Calculated properties

PET-OMAD-S (machine-learned potential) gives ordered Sn0.5Ge0.5 (Imm2) ((001) biaxial strain, ε = +1%) a volume of 28.7 Å³ per atom.
PET-OMat-S (machine-learned potential) predicts that Hf6CN5 (P-3m1) (uniaxial strain ε = +0.5% along [1-100]) has a volume of 11.8 Å³ per atom.
r2SCAN predicts that ordered GeS0.5Se0.5 (R-3m) has a volume of 20.9 Å³ per atom.
PBEsol predicts that BiSb3SeTe5 (Imm2) ((001) biaxial strain, ε = +1.5%) has a volume of 30.6 Å³ per atom.
GFN1-xTB (tight binding) gives Ga3AlO6 (Cm) (-1% uniaxial strain along [001]) a volume of 11.0 Å³ per atom.
PBE predicts that TiVCu2 (Pmm2) has a volume of 13.5 Å³ per atom.
PBE predicts that PbHg6S7 (R3m) has a volume of 28.2 Å³ per atom.
PET-OMat-S (machine-learned potential) gives IrNi5Cu2Al8 (Cmmm) a volume of 12.6 Å³ per atom.
PET-OMat-S (machine-learned potential) predicts that RhCo4 (R-3m) (uniaxial strain ε = +1.5% along [0001]) has a volume of 11.8 Å³ per atom.
PBE+D4 gives Al2NP (P3m1) a volume of 14.8 Å³ per atom.
PBEsol predicts that Cd3PAs (Cmme) has a volume of 24.3 Å³ per atom.
PBEsol gives Cs2CuBiF6 (P4/mmm) a volume of 19.9 Å³ per atom.